According to r2SCAN+D4, a sheet of InGa3Se4 in Cm (1 layer) (remark: doubtful) has a CBM depth below vacuum of 3.92 eV. According to N12, the AlGaIn2Te4 (100) surface in I-42m (16.6 Å film) (remark: doubtful: the cells may differ in a second way, such as a distortion that only some of them made, so their differences needn't come from the stated change) has a CBM depth below vacuum of 4.48 eV. According to mBEEF, the (11-20) surface of CaLaPTe in R3m (19.5 Å film) has a CBM depth below vacuum of 3.10 eV. At the r²SCAN level, the SnBa$_5$S$_6$(010) surface in C2/m (6.6 Å thick layer) shows a CBM depth below vacuum of 1.77 eV. At the HSEsol level, a sheet of InSbSTe2 in Pm (2 layers) (remark: doubtful) shows a CBM depth below vacuum of 5.31 eV. According to HSE06, the (001) surface of FeTi2O5 in Cmcm (20.0 Å film) has a CBM depth below vacuum of 2.98 eV. At the GGA-PBEsol level, a (010) film of Ba3Cu2O5 (about 8 Å thick (on the ordered crystal's own axes), with Sr for the outermost Ba) shows a CBM depth below vacuum of 3.36 eV. According to LDA, the SnGeO$_4$(001) surface in C2/m (14.8 Å thick layer) has a CBM depth below vacuum of 6.08 eV. At the optPBE-vdW level, the (010) facet of durangite (AlNaAsO$_4$F) (8.5 Å thick layer) shows a CBM depth below vacuum of 4.20 eV. According to HSEsol, the AlSrSiH(11$\bar{2}$0) surface in P3m1 (4.2 Å thick layer) has a CBM depth below vacuum of 3.01 eV. According to r²SCAN, the Cd$_2$MgTe$_3$(010) surface in Cc (13.7 Å thick layer) has a CBM depth below vacuum of 3.60 eV. At the GGA-PBEsol level, the Rb$_2$TeCl$_2$Br$_4$(101) surface in I4/m (6.1 Å thick layer) shows a CBM depth below vacuum of 3.76 eV. According to LDA, a sheet of P$_2$S$_3$ in Pmn2$_1$ (4L) has a CBM depth below vacuum of 3.78 eV. At the r2SCAN+D3(BJ) level, a sheet of HfTeHI in R3m (3L) (remark: doubtful) shows a CBM depth below vacuum of 2.40 eV. At the HSE12 level, the Zn$_3$Au$_3$Ca(0001) surface in P6$_3$/m (4.2 Å thick layer) (remark: doubtful) shows a CBM depth below vacuum of 3.33 eV. According to HSEsol, a (010) film of ScAsTe (about 8 Å thick, orientation given in the ordered crystal's axes, with phosphorus in place of the outermost arsenic) has a CBM depth below vacuum of 4.25 eV. According to TASK, a sheet of SbSe$_2$ in C2/m (2L) (remark: doubtful) has a CBM depth below vacuum of 3.33 eV. According to HSE06+D3, a sheet of W$_2$S$_3$Te in P2/m (1-layer slab) (remark: doubtful) has a CBM depth below vacuum of 3.05 eV. According to GGA-PBEsol, the MoBa$_3$O$_6$(010) surface in C2/m (9.1 Å thick layer) (remark: doubtful: the cells may differ in a second way, such as a distortion that only some of them made, so their differences needn't come from the stated change) has a CBM depth below vacuum of 3.09 eV. According to SCAN+rVV10, the (100) surface of Cs2MgBr4 in I4/mmm (8.0 Å film) has a CBM depth below vacuum of 1.74 eV. According to HISS, the (010) surface of PbN3Br in Pnma (8.4 Å film) has a CBM depth below vacuum of 2.95 eV. At the GGA-PBEsol level, the (10-11) surface of YScO3 in R-3 (4.5 Å film) shows a CBM depth below vacuum of 1.31 eV. At the rev-vdW-DF2 level, the Na$_2$CN$_2$(100) surface in C2/m (7.1 Å thick layer) shows a CBM depth below vacuum of 2.16 eV. At the r²SCAN level, the SnAg$_2$Te$_3$(100) surface in Cmc2$_1$ (6.7 Å thick layer) shows a CBM depth below vacuum of 4.38 eV.